Calculated properties

With r2SCAN meta-GGA, we obtain for tetragonal YRuCuGe2 (space group I-4m2) an average partial charge on yttrium by Bader partitioning of 1.73 e, an average partial charge on ruthenium by Bader partitioning of -0.65 e, an average partial charge on copper by Bader partitioning of -0.09 e and an average partial charge on germanium by Bader partitioning of -0.49 e. Calculations on hexagonal HfTi3Al3 (space group P6_3/m) with r2SCAN meta-GGA yield an average partial charge on hafnium by Bader partitioning of 0.66 e, an average partial charge on titanium by Bader partitioning of 0.59 e and an average partial charge on aluminum by Bader partitioning of -0.81 e. Calculations on tetragonal Cs3Mn2Cl2F5 (space group I4/mmm) with r2SCAN+U yield an average partial charge on cesium by Bader partitioning of 0.88 e, an average partial charge on manganese by Bader partitioning of 1.61 e, an average partial charge on chlorine by Bader partitioning of -0.79 e and an average partial charge on fluorine by Bader partitioning of -0.86 e. With r2SCAN meta-GGA, we obtain for cubic Th2U2N7 (space group Fd-3m) an average partial charge on thorium by Bader partitioning of 2.53 e, an average partial charge on uranium by Bader partitioning of 2.57 e and an average partial charge on nitrogen by Bader partitioning of -1.46 e. Calculations on KSr4(BO3)3 (space group Ama2) with r2SCAN meta-GGA yield an average partial charge on potassium by Bader partitioning of 0.85 e, an average partial charge on strontium by Bader partitioning of 1.63 e, an average partial charge on boron by Bader partitioning of 2.38 e and an average partial charge on oxygen by Bader partitioning of -1.61 e. Calculations on triclinic V6O5F19 (space group P1) with r2SCAN+U+rVV10 yield an average partial charge on vanadium by Bader partitioning of 2.49 e, an average partial charge on oxygen by Bader partitioning of -0.78 e and an average partial charge on fluorine by Bader partitioning of -0.58 e. Calculations on triclinic MgMn2GaO6 (space group P1) with r2SCAN+U yield an average partial charge on magnesium by Bader partitioning of 1.76 e, an average partial charge on manganese by Bader partitioning of 1.93 e, an average partial charge on gallium by Bader partitioning of 2.00 e and an average partial charge on oxygen by Bader partitioning of -1.27 e. Calculations on monoclinic BiSbO3 (space group C2/c) with r2SCAN meta-GGA yield an average partial charge on bismuth by Bader partitioning of 1.98 e, an average partial charge on antimony by Bader partitioning of 1.86 e and an average partial charge on oxygen by Bader partitioning of -1.28 e. With r2SCAN meta-GGA, we obtain for rhombohedral Pd3CuAl4 (space group R3) an average partial charge on palladium by Bader partitioning of -2.03 e, an average partial charge on copper by Bader partitioning of -0.94 e and an average partial charge on aluminum by Bader partitioning of 1.76 e. Calculations on hexagonal FeCo5Ge3 (space group P6_3/mcm) with r2SCAN meta-GGA yield an average partial charge on iron by Bader partitioning of 0.40 e, an average partial charge on cobalt by Bader partitioning of -0.07 e and an average partial charge on germanium by Bader partitioning of -0.02 e. With r2SCAN meta-GGA, we obtain for TiIr6Al5 (space group Immm) an average partial charge on titanium by Bader partitioning of 1.61 e, an average partial charge on iridium by Bader partitioning of -2.14 e and an average partial charge on aluminum by Bader partitioning of 2.25 e. Calculations on trigonal TaMoC (space group P3m1) with r2SCAN meta-GGA yield an average partial charge on tantalum by Bader partitioning of 1.22 e, an average partial charge on molybdenum by Bader partitioning of 0.53 e and an average partial charge on carbon by Bader partitioning of -1.75 e.